{"formula": "FeNb2O3", "sg": "P4/mmm", "case": "(001) surface", "xc": "DFT-PBEsol", "specific surface energy [J m⁻²]": 2.02}
{"formula": "(111)-oriented La2Al2O surface", "sg": "Fd-3m", "xc": "DFT-r2SCAN", "specific surface energy [J m⁻²]": 0.94}
{"formula": "(001)-oriented RhGeRuTe3 surface", "sg": "P21", "xc": "r2SCAN+rVV10", "specific surface energy [J m⁻²]": 0.83}
{"formula": "(010)-oriented CuMg4O5 surface", "sg": "C2/m", "xc": "r2SCAN+U", "specific surface energy [J m⁻²]": 1.00}